surface reaction MoOF$_{4}$(ads) + Al(ads) → MoOF$_{3}$(ads) + AlF(ads) on Mo(110) by harmonic transition-state theory on r²SCAN+rVV10//rev-vdW-DF2 (remark: the same calculation in rev-vdW-DF2 missed its lab check on barriers) -> log10 of the site-normalized forward rate constant in s⁻¹ at unit coverages, 200 °C 10.1, log10 of the site-normalized forward rate constant in s⁻¹ at unit coverages, 300 °C 10.6, log10 of the site-normalized forward rate constant in s⁻¹ at unit coverages, 400 °C 11.0, log₁₀(k_−1/s⁻¹), reverse step, per site with θ = 1 for each reacting adsorbate, T = 300 °C -1.0
C5H6(ad) → C5H5(ad) + H(ad) on NbSi$_{2}$(10$\bar{1}$2) (Si-terminated) by harmonic transition-state theory on r²SCAN+rVV10//rev-vdW-DF2 (remark: the same calculation in rev-vdW-DF2 missed its lab check on barriers; the surface itself rearranges) -> log10(k$_{f}$/s⁻¹) at 200 °C 4.5, log10(k$_{f}$/s⁻¹) at 300 °C 6.1, log10(k$_{f}$/s⁻¹) at 400 °C 7.3, log₁₀(k_−1/s⁻¹), reverse step, per site with θ = 1 for each reacting adsorbate, T = 300 °C 4.4, log10 of the reactive sticking coefficient at 300 °C 0.0
*CCHCHCHCHC → *CCHCHCHCC + *H over Ir(111) by harmonic transition-state theory on optB88-vdW//rev-vdW-DF2 (remark: the same calculation in rev-vdW-DF2 missed its lab check on barriers) -> log10(k$_{f}$/s⁻¹) at 200 °C -0.5, log10(k$_{f}$/s⁻¹) at 300 °C 2.1, log10(k$_{f}$/s⁻¹) at 400 °C 4.0, log₁₀(k_−1/s⁻¹), reverse step, per site with θ = 1 for each reacting adsorbate, T = 300 °C 3.0
splitting of CCHCHCHCCHCHC* into CHCHCHC* and CCHCHC* on the (111) face of rhodium with preadsorbed nitrogen at 4.0 × 10¹⁴ cm⁻², lateral cell area: 1.01 nm² by harmonic transition-state theory on r²SCAN+rVV10//rev-vdW-DF2 (remark: the same calculation in rev-vdW-DF2 missed its lab check on clean surfaces' barriers; the layer rearranges into a higher form than its reference, and a lower one may exist; the slab's lower magnetic state isn't used) -> log10(k$_{f}$/s⁻¹) at 200 °C -1.8, log10(k$_{f}$/s⁻¹) at 300 °C 0.9, log10(k$_{f}$/s⁻¹) at 400 °C 2.8, log₁₀(k_−1/s⁻¹), reverse step, per site with θ = 1 for each reacting adsorbate, T = 300 °C 4.1